Calculated properties

crystal & symmetry & theory & remark & result & experiment \\
\hline
orthorhombic CrHoO$_{3}$ & - & DFT-r2SCAN & 4f moments left out & highest magnetic moment on any atom 2.33 μB; magnetization 0.00 T; energy of the lowest non-ferromagnetic order relative to the ferromagnetic state -32 meV per magnetic atom & ordered moment = 7 μB (for Ho, 4.2 K, antiferromagnetic component only) \\
FeK$_{2}$O$_{4}$ & Pnma & r2SCAN+U & the magnetic order is undecided & highest magnetic moment on any atom 1.42 μB; magnetization 0.00 T; energy of the lowest non-ferromagnetic order relative to the ferromagnetic state -1 meV per magnetic atom & - \\
Fe$_{4}$VTi$_{5}$ & P4/mmm & DFT-r2SCAN & - & highest magnetic moment on any atom 1.81 μB; magnetization 0.00 T; abs(P(E$_{F}$)) 0.00 %; energy of the lowest non-ferromagnetic order relative to the ferromagnetic state -182 meV per magnetic atom & - \\
VIn$_{2}$Te$_{4}$ & P-3m1 & r2SCAN+rVV10 & the magnetic order is undecided & highest magnetic moment on any atom 2.60 μB; magnetization 0.00 T; energy of the lowest non-ferromagnetic order relative to the ferromagnetic state -1 meV per magnetic atom & - \\
AlFe$_{3}$Li$_{4}$O$_{8}$ & R-3m & r2SCAN+U & - & highest magnetic moment on any atom 3.99 μB; magnetization 0.00 T; energy of the lowest non-ferromagnetic order relative to the ferromagnetic state -3 meV per magnetic atom & - \\
La2IrO6 & P212121 & DFT-r2SCAN & - & highest magnetic moment on any atom 1.10 μB; magnetization 0.00 T; energy of the lowest non-ferromagnetic order relative to the ferromagnetic state -17 meV per magnetic atom & - \\
La2Mn3IrSi4 & P-4m2 & DFT-r2SCAN & - & highest magnetic moment on any atom 3.59 μB; magnetization 0.23 T; abs(P(E$_{F}$)) 24 %; energy of the lowest non-ferromagnetic order relative to the ferromagnetic state -117 meV per magnetic atom & - \\
Mn$_{2}$Hf & P6$_{3}$/mmc & DFT-r2SCAN & - & highest magnetic moment on any atom 3.20 μB; magnetization 0.00 T; abs(P(E$_{F}$)) 0.00 %; energy of the lowest non-ferromagnetic order relative to the ferromagnetic state -231 meV per magnetic atom & - \\
VCrMgO$_{4}$ & Imma & DFT-HSE06 & - & highest magnetic moment on any atom 2.46 μB; magnetization 0.16 T; energy of the lowest non-ferromagnetic order relative to the ferromagnetic state -36 meV per magnetic atom & - \\
Magnéli phase V5O9 & P-1 & DFT-HSE06 & the magnetic order is undecided & highest magnetic moment on any atom 1.52 μB; magnetization 0.58 T; energy of the lowest non-ferromagnetic order relative to the ferromagnetic state 0.0 meV per magnetic atom & - \\
calcite-type FeBO$_{3}$ & - & r2SCAN+U & - & highest magnetic moment on any atom 4.05 μB; magnetization 0.00 T; energy of the lowest non-ferromagnetic order relative to the ferromagnetic state -111 meV per magnetic atom & ordered moment = 4.7 μB (for Fe, 77 K), saturation magnetisation = 0.0115 T (300 K, weak ferromagnetic moment) \\
FePd4 & I4/m & DFT-r2SCAN & - & highest magnetic moment on any atom 3.56 μB; magnetization 0.74 T; abs(P(E$_{F}$)) 75 %; energy of the lowest non-ferromagnetic order relative to the ferromagnetic state 14.9 meV per magnetic atom & - \\